Crystal  Symmetry  System  Method  Result
intermetallic CoRh₃Ni₄Cu₆  No. 6  -  PBEsol  volume 11.6 Å³/atom
ScLiC₂O₆  No. 148  point defect B_C, 1 in 8  r2SCAN+D3(BJ)  net spin moment of the cell 1 μB; largest spin moment on one atom 0.201 μB